{"formula": "D022-TiGa3", "sg": "I4/mmm", "xc": "TASK", "remark": "not checked against measurements", "Sharvin conductance per unit area through the (001) plane [×10¹⁵ S/m²]": 0.499, "Sharvin conductance per unit area through the (100) plane [×10¹⁵ S/m²]": 0.548, "Sharvin conductance per unit area through the (110) plane [×10¹⁵ S/m²]": 0.500, "Sharvin conductance per unit area through the (101) plane [×10¹⁵ S/m²]": 0.549, "Sharvin conductance per unit area through the (111) plane [×10¹⁵ S/m²]": 0.505, "⟨G/A⟩ in the ballistic limit, averaged over all plane normals [×10¹⁵ S/m²]": 0.525}
{"formula": "an isolated pair of neutral N and Cl atoms", "case": "lowest electronic state found, relative to the separate atoms", "xc": "scalar-relativistic CCSD(T)", "remark": "not checked against measurements", "interaction energy at a separation of 0.35 Å [eV]": 821.2, "interaction energy at a separation of 0.4 Å [eV]": 586.5, "interaction energy at a separation of 0.45 Å [eV]": 433.8, "interaction energy at a separation of 0.5 Å [eV]": 331.3, "interaction energy at a separation of 0.6 Å [eV]": 206.0, "interaction energy at a separation of 0.7 Å [eV]": 122.6}